crystal  symmetry  case  lab value  functional  remark  result
rhombohedral Hg$_{6}$BeTe$_{7}$  R3m  -  -  r2SCAN  -  volume per atom 33.7 Å^3/atom
TiCo3Zn2  P4/mmm  -  -  HSE06  -  lowest q = 0 optical phonon frequency ν$_{opt}$ (minus sign if imaginary) 141.1 1/cm
triclinic Sn$_{2}$Ba$_{4}$SeS$_{7}$  P1  -  -  PBEsol  -  lowest q = 0 optical phonon frequency ν$_{opt}$ (minus sign if imaginary) 51.25 1/cm; n$_{∞}$ (orientational average) 2.320
tetragonal AgY$_{2}$O$_{2}$  I4/mmm  -  -  MACE-MPA-0 (machine-learned potential)  -  volume per atom 18.7 Å^3/atom
monoclinic BiCuBaTe$_{3}$  P2$_{1}$/m  -  -  SCAN0  -  computed lowest direct bandgap 2.043 eV
monoclinic NbTa$_{2}$CN$_{2}$  Pm  -  -  HISS+SOC  -  volume per atom 11.4 Å^3/atom
Lu4N2O3  C2/m  -  -  MACE-MPA-0 (machine-learned potential)  -  volume per atom 14.4 Å^3/atom
Ga3PAsSb  Cm  on the lattice of Al3PAsSb  -  GW (G0W0 from HSE06)  -  computed lowest direct bandgap 1.435 eV
Mg3RhAg2  P4/mmm  -  -  PBEsol  -  lowest q = 0 optical phonon frequency ν$_{opt}$ (minus sign if imaginary) 79.28 1/cm; basal-plane resistivity due to electron-phonon scattering at room temperature 5.709 uOhm cm; ρ$_{ph}$(300 K) along c 5.080 uOhm cm; electron-phonon interaction constant lambda 0.180; electron mean free path (EMFP) at room temperature 23.46 nm
orthorhombic In$_{4}$TlI$_{5}$  Immm  -  -  GAM  -  enthalpy of formation -0.68 eV/atom
Ti2CoSi  F-43m  -  -  LDA  without LO-TO splitting  highest optical phonon frequency at Γ 340 1/cm
rhombohedral AlGa$_{3}$InSb$_{5}$  R3m  -  -  GAM  -  isotropic shear modulus μ (Hill approximation) 25.07 GPa; Hill Young's modulus E$_{H}$ 61.51 GPa; second-order elastic constant C$_{11}$ 74.07 GPa; second-order elastic constant C$_{12}$ 21.30 GPa; second-order elastic constant C$_{13}$ 16.71 GPa; second-order elastic constant C$_{33}$ 80.31 GPa
Ta3MoSnP3  Amm2  -  -  PBEsol  -  enthalpy of formation -0.57 eV/atom
orthorhombic TiAgNaRb$_{2}$Se$_{4}$  C222  external pressure of 8 GPa  -  r2SCAN  -  lowest q = 0 optical phonon frequency ν$_{opt}$ (minus sign if imaginary) 18.11 1/cm; mean clamped-ion dielectric constant 5.245; n$_{∞}$ (orientational average) 2.290
orthorhombic PbS$_{2}$ (lead(IV) sulfide)  Pnnm  -  -  HSE06  -  volume per atom 28.2 Å^3/atom
tetragonal Cu$_{2}$NbTi  P4/mmm  -  -  r2SCAN-L  doubtful: it includes the strain energy of another functional's geometry  enthalpy of formation 0.03 eV/atom
LiLa2CuO2Se2  P-4m2  on the lattice of LiLa2CuO2S2  -  r2SCAN  -  mean nearest-neighbour (NN) spacing 2.401 Å; average of the 4 shortest interatomic distances from the Se site 2.455 Å
ferroelectric sodium nitrite  -  external pressure of 2.5 GPa  NaNO2 (Imm2) at ambient pressure: optical gap 3.14 eV (single crystal, 298 K, approximate, optical absorption edge)  HSE06@PBE  -  computed E$_{gap}$ 4.29 eV
Ca2Rh3In  R-3m  -  -  MS-B86bl  -  enthalpy of formation -0.41 eV/atom
monoclinic Na$_{2}$KGd$_{3}$S$_{6}$  C2/m  -  -  SevenNet-0 (machine-learned potential)  -  K$_{0}$ 43 GPa
Zn4S2SeTe  Pm  +0.8% uniaxial strain along [100]  -  PET-MAD-S 1.6+D3(BJ) (machine-learned potential)  -  total energy per atom referenced to zero strain 0.473 meV atom⁻¹; uniaxial stress (tension positive) 0.858 GPa
CuAu-ordered copper aluminium diselenide  -  +0.8% uniaxial deformation along [110]  unstrained CuAlSe2 (I-42d): band gap 2.67 eV (direct)  HSE06+D3  -  computed E$_{gap}$ 2.11 eV
NaSnAlF6  P1  -  -  AM05  -  volume per atom 14.4 Å^3/atom
monoclinic ordered Sr$_{0.5}$Ca$_{0.5}$O$_{2}$  C2  -  -  PBEsol  -  enthalpy of formation -2.05 eV/atom